Simulation summary

| compound | space group | functional | remark | enthalpy of formation [eV/atom] |
|---|---|---|---|---|
| W2ZnAl | P4/mmm | DFT (PBE) | doubtful: it includes the strain energy of another functional's geometry | 0.23 |